Simulation summary

Task: estimate the HSE06 result for CaMgNi2In4 in Amm2.
Answer: mean density of states in a window of roughly ±0.4 eV centred on E_F 0.319 states/eV per atom

Task: estimate the HSE06@PBE result for the monoclinic SiGe(010) surface in Cm, no. 8 (3.9 Å thick hydrogen-passivated film).
Answer: E_vac − E_VBM 5.39 eV

Task: estimate the PBEsol result for Ag substituting for Mg (site 3 of 3) in Ba2Mg4Sn3Ge in C222 (1 in 12).
Answer: substitutional energy 0.29 eV

Q: What does r2SCAN give for MnFeGa in I4mm (remark: doubtful: it relaxed to a cell whose proportions differ from the given one's by over 8%; without LO-TO splitting)?
A: The highest Γ-point phonon frequency is 252 cm^-1.